PBE+D4 run on cubic AlAs(110) surface, film 10.1 angstroms in thickness (remark: doubtful: it includes the strain energy of another functional's geometry) finished: specific surface energy = 0.95 J m-2
PBE run on orthorhombic tridymite (SiO2) (space group C222_1), (110) surface, film 4.4 angstroms in thickness (remark: doubtful: it includes the strain energy of another functional's geometry) finished: specific surface energy = 0.53 J m-2; vs experiment: SiO2 (phase not stated): mean surface energy = 0.287 J/m² (surface free energy in vacuo)